Simulation summary

gas-phase reaction e + (LiBr)2 → LiBr + LiBr⁻ (dissociative attachment) | B2GP-PLYP-D3(BJ)//ωB97X-D3(BJ) (remark: not checked against measurements) | thermodynamic threshold (T = 0 K) 1.48 eV